rock-salt lithium bromide (under +3.6% shear between [001] and [110]) was studied in PBE, where its energy relative to the unstrained cell equals 1.627 meV/atom and its shear stress equals 0.693 GPa. orthorhombic Co2NiCu (Pmm2) (ε_biax = -3.6% in the (001) plane, all other strains zero) was studied in EAM (force field), where its energy relative to the unstrained cell equals 37.90 meV/atom and its mean in-plane stress, positive in tension equals -16.24 GPa. Within PBEsol, rhombohedral aluminum carbide (+1% axial strain in the [0001] direction) is found to have an energy relative to the unstrained cell of 1.286 meV/atom and a uniaxial stress, positive in tension of 3.537 GPa. Within PBE, CsCl-type RbBr (Pm-3m) (+2.25% uniaxial strain along [110]) is found to have an energy relative to the unstrained cell of 0.755 meV/atom and a uniaxial stress, positive in tension of 0.285 GPa. Within r2SCAN+rVV10, trigonal platinum disulfide (P-3m1) (ε_biax = +2% in the (0001) plane, all other strains zero) (remark: doubtful: it relaxed to a cell whose proportions differ from the given one's by over 8%) is found to have an energy relative to the unstrained cell of 12.15 meV/atom and a mean in-plane stress, positive in tension of 5.126 GPa. NbCo2Pt (P4/mmm) (+1% uniaxial strain along [110]) was studied in PET-OMat-S (machine-learned potential), where its energy relative to the unstrained cell equals 1.314 meV/atom and its uniaxial stress, positive in tension equals 3.128 GPa. InGaZnO4 (R3m) (+2.4% uniaxial strain along [11-20]) was studied in PET-MAD-S 1.6+D3(BJ) (machine-learned potential), where its energy relative to the unstrained cell equals 3.154 meV/atom and its uniaxial stress, positive in tension equals 3.652 GPa. tetragonal Si2CGe (I-42d) (-1% biaxial strain parallel to (001)) was studied in PET-MAD-S 1.6+D3(BJ) (machine-learned potential), where its energy relative to the unstrained cell equals 2.130 meV/atom and its mean in-plane stress, positive in tension equals -2.351 GPa.